HfPdAg (space group I4mm), +1% uniaxial strain along [110] | r2SCAN+rVV10 | density of states within about 0.2 eV of the Fermi level 0.339 states/eV per atom | mean Fermi velocity 5.706 10⁵ m/s